r²SCAN+rVV10 shifted to the HSE06 gap run on C7H5F2NO2 (P212121) finished: refractive index along the a axis at 589 nm = 1.78, RI at 589 nm (along b) = 1.75, refractive index n in the crystallographic c direction at λ = 589 nm = 1.80
r²SCAN+U run on weberite manganese pyroantimonate finished: Bader volume averaged over Mn sites = 11.2 Å³, Bader volume averaged over Sb sites = 8.8 Å³, Bader volume averaged over O sites = 13.1 Å³
r²SCAN run on In2CuIr (Amm2) finished: bulk resistivity times mean free path along the axis where the product is largest = 23.3 ×10⁻¹⁶ Ω m²
r²SCAN run on PdRuY2 (P4/mmm), 99Ru Mössbauer resonance finished: isomer shift (IS) at the Ru site relative to Ru metal = -0.15 mm/s, e²qQ for Ru = -0.43 mm/s, Ru-site Vzz = -5.60 ×10²¹ V/m², asymmetry parameter of the electric field gradient at Ru = 0.00
r²SCAN run on SnPu3Na3S8 (R-3m) finished: spontaneous magnetization = 0.47 T, P(EF) = 83 %
r²SCAN+rVV10 run on NaLiGe2Cl6 (R3) finished: VB1–VB2 splitting = 0.56 eV
r²SCAN run on Ir3HfLu2 (P4/mmm) finished: Re(ε) at 633 nm = -5.5, imaginary dielectric function ε2(633 nm) = 13
r²SCAN run on Sc2GaP (Cmcm) finished: mean Bader charge on scandium atoms = 1.61 e, mean Bader charge on gallium atoms = -1.36 e, mean Bader charge on phosphorus atoms = -1.86 e
r²SCAN run on Zn4NbZr3 (P4/mmm) finished: minimum niobium–zinc bond distance d_min = 2.77 Å, minimum zirconium–zinc bond distance d_min = 2.87 Å
r²SCAN+rVV10 run on C7H8BBrO3 (P-1) finished: ΔHf = -0.46 eV/atom
r²SCAN run on AuNb2 (Fmmm) finished: PDOS(EF) of niobium 4d orbitals per eV per atom of Nb = 0.68, PDOS(EF) of gold 5d orbitals per eV per atom of Au = 0.15
r²SCAN run on AlZnY (Pnma) finished: ΔHf = -0.52 eV/atom
r²SCAN run on BaCu2SnS4 (barium copper tin sulfide) (P3_121) finished: electron mass m* in the basal (ab) plane = 0.18 m0, electron m* (∥ c) = 0.20 m0
r²SCAN+rVV10 run on Be2LiRbBr6 (R-3) finished: in-plane (ab) hole effective mass = 7.0 m0, hole effective mass along the c axis = 18 m0
r²SCAN+rVV10 run on CdYKCl6 (P-31c) finished: bandgap pressure coefficient αP = 57.5 meV/GPa, calculated hydrostatic deformation potential of the gap (dE_g/dlnV) = -0.96 eV, calculated volume deformation potential of the minimum direct band gap = -0.96 eV, hydrostatic bulk modulus = 16.6 GPa
r²SCAN run on Ir5Ti6Ge (C2/m) finished: density of states at the Fermi energy including spin-orbit interaction = 0.47 per eV per atom
r²SCAN run on IrSnTe (P2_1) finished: average volume per atom = 22.7 Å³/atom
r²SCAN run on LaCaSi3 (Cmcm) finished: Bader volume averaged over Ca sites = 14.9 Å³, Bader volume averaged over La sites = 22.9 Å³, Bader volume averaged over Si sites = 24.7 Å³
r²SCAN run on tetragonal trinickel phosphide finished: perceptual lightness L* = 78, a* coordinate in CIELAB color space = -2, color parameter b* = 6, C* = 6
r²SCAN run on VBiCaO5 (P-1) finished: bulk modulus B0 = 51 GPa
r²SCAN+U run on TiScO3 (R-3) finished: electron mass m* in the basal (ab) plane = 4.8 m0, electron m* (∥ c) = 5.2 m0
r²SCAN run on PtY3Ge3 (C2/m) finished: bulk modulus B0 = 97 GPa
r²SCAN run on AlPd2Mg (Fm-3m) finished: ε2 at 3 eV excluding the intraband (Drude) term = 4.9, ε2 at 5 eV excluding the intraband (Drude) term = 5.9
r²SCAN+rVV10 run on C13H11BrO2S (P-1) finished: density-of-states mass of conduction electrons = 7.4 m0, effective density of states for electrons at T = 300 K = 5e+20 cm⁻³, gap to the next-higher conduction band = 0.17 eV, hole mass = 28 m0, effective hole mass for density of states calculations = 12 m0, Nv at 300 K = 1e+21 cm⁻³
r²SCAN+rVV10 run on PbSe (lead monoselenide) (Cm) finished: Pb 6s orbital occupancy per atom = 1.9, occupied Pb 6s band centre relative to the VBM = -7.28 eV, Pb 6p orbital occupancy per atom = 1.7, Se 4p orbital occupancy per atom = 4.5, occupied Se 4p band centre relative to the VBM = -2.03 eV
r²SCAN run on Ir6Ta7 (R-3m) finished: stiffness matrix element C11 = 503 GPa, stiffness matrix element C12 = 176 GPa, stiffness matrix element C13 = 173 GPa, stiffness matrix element C33 = 511 GPa, stiffness matrix element C44 = 101 GPa, stiffness matrix element C14 = 2.2 GPa
r²SCAN run on RbDy2CuSeS3 (Cmcm) finished: hole effective mass along a = 0.39 m0, hole effective mass along the c axis = 1.3 m0, hole effective mass along b = 6.5 m0
r²SCAN+rVV10 shifted to the HSE06 gap run on Cs2Ag2ZrTe4 (C222) finished: n∞ = 2.50, clamped-ion dielectric permittivity ε(∞) = 6.23, RI at 589 nm = 2.80, Δn (long-wavelength limit) = 0.036, birefringence (λ = 589 nm) = 0.055, photon energy at which the direct absorption coefficient reaches 1 μm⁻¹ = 2.52 eV
r²SCAN run on Au4Ba2Ge3As (P-4m2) finished: ΔHf = -0.55 eV/atom
r²SCAN run on Nb5W4Rh (P4/mmm) finished: ε2 at 3 eV excluding the intraband (Drude) term = 18, ε2 at 5 eV excluding the intraband (Drude) term = 20
r²SCAN run on HfPt4Zn2In (P4/mmm) finished: average volume per atom = 16.1 Å³/atom
r²SCAN run on AlAu3Cu4 (Immm) finished: ε2 at 0.5 eV excluding the intraband (Drude) term = 141, ε2 at 0.75 eV excluding the intraband (Drude) term = 87, ε2 at 1 eV excluding the intraband (Drude) term = 44, ε2 at 1.25 eV excluding the intraband (Drude) term = 19, ε2 at 1.5 eV excluding the intraband (Drude) term = 9.9, ε2 at 2 eV excluding the intraband (Drude) term = 6.2